{"compound": "As2BaIr (001) surface", "space_group": "#63", "system": "6.8 Å thick layer", "method": "PBEsol", "calculated VBM–CBM gap [eV]": 0.00}
{"compound": "tricalcium uranate", "space_group": "#148", "system": "V(U)[0] center (site 1 of 2), 40-atom host supercell", "method": "r2SCAN", "calculated energy separation between the highest filled and lowest empty states [eV]": 1.387}
{"compound": "Al6CoNi4Rh", "space_group": "#25", "system": "V(Ni)[0] center (site 2 of 4), 24-atom simulation cell, with respect to the elemental phases", "method": "r²SCAN+rVV10", "remark": "doubtful: it includes the strain energy of another functional's geometry", "defect formation enthalpy ΔHf [eV]": 1.00}
{"compound": "Sc2Ir3Ga", "space_group": "P-3m1", "system": "(10-10) surface, 7.6 Å film", "method": "r2SCAN", "surface energy [J/m2]": 2.22}
{"compound": "Hf3Ti2C2N3", "space_group": "Imm2", "system": "(010) surface, 4.5 Å film", "method": "LDA", "work function Φ [eV]": 2.78}
{"compound": "Ga2Mg4N", "space_group": "#141", "system": "V(Mg)[0] center (9-fold site), 28-atom host supercell", "method": "HSE06", "DOS within ~0.4 eV of EF [states/eV per atom]": 0.214}
{"compound": "Hg2MgSe2Te3Zn2", "space_group": "#1", "method": "SOGGA11-X", "calculated VBM–CBM gap [eV]": 2.72}
{"compound": "Li4Rh2AlGa", "space_group": "P-4m2", "method": "r2SCAN", "optical reflectance for 589 nm light [%]": 68.36, "n(589 nm)": 1.705, "k at 193 nm": 1.106}
{"compound": "C2TcU", "space_group": "#62", "method": "SevenNet-0 (machine-learned potential)", "volume per atom [Å^3/atom]": 12.3}
{"compound": "Cd5SSe3Te", "space_group": "#8", "method": "r2SCAN", "remark": "doubtful: the cell and its end members may not have kept one structure", "mixing enthalpy with respect to C2/m Cd5STe4 and C2/m Cd5SSe4 [meV atom⁻¹]": 8.227}
{"compound": "As5Ga6P (010) surface", "space_group": "#8", "system": "6.0 Å thick layer", "method": "HSE06@PBE", "ionization potential [eV]": 5.47}
{"compound": "PdPtSe2Te2", "space_group": "#14", "system": "Cl(Se) center, substitution level 1/8", "method": "HSE06", "remark": "doubtful: it includes the strain energy of another functional's geometry", "ΔE_sub [eV]": -0.38}